First-principles data

DFT (r2SCAN) gives Hf$_3$Ni$_4$Sb$_4$ (P$\bar{4}$3m, no. 215) a net magnetic moment of 0.00 μB per atom.